DFT results

Ni3Cu [Pm-3m] | Meep, on r2SCAN | photomask dense-line image contrast 93.4 % | mask-induced best-focus difference between two pitches 11.4 nm